Within DFT (LDA), La1 O8 V2 Y1 (I-4m2) is found to have an energy of mixing from YVO4 and LaVO4 in the I41/amd structure of 19.19 meV/atom.